Calculated properties

We ran DD-PBE0 on HSE06 geometries on Bi on Sn's site in rutile SnO2 [P42/mnm] (charge 0, spin 1/2, about D2h symmetry) and found that its total bismuth spin population is 0.22 electrons, its total oxygen spin population is 0.74 electrons and its total tin spin population is 0.04 electrons.
We ran DD-PBE0 on HSE06 geometries on the Bi–vacancy pair in c-Si (q = 0, S = 1/2, approximate Cs symmetry) (remark: the ground state is unsure; may be spin-contaminated) and found that its total bismuth spin population is 0.01 electrons and its total silicon spin population is 0.99 electrons.